With r2SCAN+rVV10, we obtain for Na3GdBr6 in P21/c a net magnetization of 0.70 μB/atom. With HSE06 + SOC, we obtain for holes in CuYOSe in P4/nmm, tetragonal a Seebeck coefficient S at T = 300 K and doping concentration 1e+18 cm⁻³ of 509 uV/K, a Seebeck coefficient S at T = 300 K and doping concentration 1e+19 cm⁻³ of 319 uV/K, a Seebeck coefficient S at T = 300 K and doping concentration 1e+20 cm⁻³ of 167 uV/K and a Seebeck coefficient S at T = 300 K and doping concentration 1e+21 cm⁻³ of 61 uV/K. Calculations on AgAuTeSe3 in P21/m with r2SCAN + SOC (remark: The undoped crystal's own electrons and holes change the coefficient by 10 μV/K or more up to 10¹⁹ per cm³ at 300 K, up to 10²⁰ at 600 K and up to 10²⁰ at 900 K, and the second set's often at heavier doping and lower temperature too. Those values hang on the overlap, and on giving electrons and holes the same relaxation time. r2SCAN can close a real gap. HSE06 gives these bands a gap of 0.28 eV) yield a thermopower S at 300 K (undoped, direction of third-highest electrical conductivity) of 27 uV/K, a thermopower S at 600 K (undoped, direction of third-highest electrical conductivity) of 44 uV/K and a thermopower S at 900 K (undoped, direction of third-highest electrical conductivity) of 52 uV/K. With HSE06 + SOC, we obtain for electrons in Ba2Cu3P4 in Ibam a Seebeck coefficient S at T = 900 K and doping concentration 1e+18 cm⁻³ of -3 uV/K, a Seebeck coefficient S at T = 900 K and doping concentration 1e+19 cm⁻³ of -3 uV/K, a Seebeck coefficient S at T = 900 K and doping concentration 1e+20 cm⁻³ of -2 uV/K and a Seebeck coefficient S at T = 900 K and doping concentration 1e+21 cm⁻³ of 8 uV/K. With r2SCAN + SOC, we obtain for holes in Ca<sub>4</sub>O<sub>3</sub>F<sub>2</sub> in C2/m, monoclinic a Seebeck coefficient S at T = 300 K and doping concentration 1e+18 cm⁻³ of 668 uV/K, a Seebeck coefficient S at T = 300 K and doping concentration 1e+19 cm⁻³ of 470 uV/K, a Seebeck coefficient S at T = 300 K and doping concentration 1e+20 cm⁻³ of 276 uV/K and a Seebeck coefficient S at T = 300 K and doping concentration 1e+21 cm⁻³ of 118 uV/K. With r²SCAN, we obtain for praseodymium scandium borate in C2/c, monoclinic (temperature: 300 K) a frequency at 50% cumulative lattice thermal conductivity for 100 nm grains of 104 cm^-1 and a frequency at 90% cumulative lattice thermal conductivity for 100 nm grains of 286 cm^-1. With HSE06 + SOC, we obtain for electrons as charge carriers in Sb<sub>2</sub>AsSe<sub>2</sub> in C2/m, monoclinic a max. power factor/τ (T = 300 K) of 6.0 ×10¹⁰ W/(m K² s), a max. power factor/τ (T = 600 K) of 20 ×10¹⁰ W/(m K² s) and a max. power factor/τ (T = 900 K) of 38 ×10¹⁰ W/(m K² s). Calculations on AgCaSb in Pnma, orthorhombic (temperature: 300 K) with r²SCAN yield a wavenumber below which vibrational modes carry 50% of the heat current of 29 cm^-1 and a wavenumber below which vibrational modes carry 90% of the heat current of 161 cm^-1. With r2SCAN+rVV10, we obtain for MnBa<sub>2</sub>As<sub>2</sub> in Ibam, orthorhombic a pressure shift rate of the highest-frequency vibrational mode of 7.3 cm-1/GPa, a mode Grüneisen parameter of the highest-frequency phonon of 1.48, a minimum mode Grüneisen parameter for frequencies at or above 50 cm-1 of 0.4 and a bulk modulus of 43 GPa. With r²SCAN, we obtain for titanium diantimonide in I4/mcm, tetragonal a ħω_p of 1.6 eV, a square root of the mean-square Fermi velocity of 0.38 ×10⁶ m/s, a ħω_ln of 15 meV, a root-mean-square phonon energy ħω_2 weighted by electron–phonon coupling of 20 meV, a λ⟨ω²⟩ of 36 meV² and a median phonon energy weighted by α²F(ω)/ω of 14 meV. With r2SCAN+rVV10 and r2SCAN, we obtain for Cd4Te3Se in P-43m (remark: signs depend on the cell's orientation) a piezo constant e14 of -0.11 C m⁻². With r2SCAN+rVV10, we obtain for Sr6Te3Se2S in C2/m a per-axis rms displacement of Sr atoms from equilibrium at 0 K of 0.044 Å, a per-axis rms displacement of Te atoms from equilibrium at 0 K of 0.040 Å, a per-axis rms displacement of Se atoms from equilibrium at 0 K of 0.045 Å and a per-axis rms displacement of S atoms from equilibrium at 0 K of 0.057 Å. With r²SCAN, we obtain for chalcopyrite AlGaP<sub>2</sub> (temperature: 300 K) a cubic anharmonic force as a percentage of the harmonic force at classical thermal displacements of 15, a percentage contribution of four-phonon processes to the scattering of heat-carrying phonons of 6 and a coherences' conductivity κ<sub>C</sub> as a percentage of total lattice thermal conductivity of 0.00. Calculations on LiHoS2 in R-3m with r²SCAN yield a static dielectric constant of 18.4. With r²SCAN, we obtain for Cd<sub>2</sub>MgO<sub>3</sub> in Cc, monoclinic a highest polar LO phonon frequency of 586 cm^-1. With r²SCAN, we obtain for AgCu2AsS4 in I-42m a per-axis rms displacement of Ag atoms from equilibrium at 0 K of 0.053 Å, a per-axis rms displacement of Cu atoms from equilibrium at 0 K of 0.055 Å, a per-axis rms displacement of As atoms from equilibrium at 0 K of 0.040 Å and a per-axis rms displacement of S atoms from equilibrium at 0 K of 0.053 Å.